Simulation summary

Within DFT-PBE, La₂Sb (Pnnm) is found to have a ρ of 5.62 g/cm³, an E_compound − E_competing phases of 299 meV/atom, an E_coh of 4.33 eV/atom and an electronic density of states at the Fermi level N(EF) of 1.22 per eV per atom. As measured, La2Sb (I4/mmm) has a density of 6.87 g/cm³ (298 K, X-ray density). Within PBEsol, HfO2: monoclinic HfO2 with 1 Mg and 1 O added, in charge state +2, structure d2be5b is found to have an energy difference ΔE with respect to the starting configuration of 0.37 eV. Within DFT-r2SCAN, AlOs₂Ta (Fm-3m) is found to have a ρ of 16.49 g/cm³, an E_compound − E_competing phases of -185 meV/atom, an E_coh of 7.60 eV/atom and an electronic density of states at the Fermi level N(EF) of 0.03 per eV per atom. Within DFT-r2SCAN, h-BN-type MgO is found to have an ε∞ (r2SCAN) of 2.82. As measured, MgO (Fm-3m) has an electronic permittivity of 2.95 (table mostly at 300 K).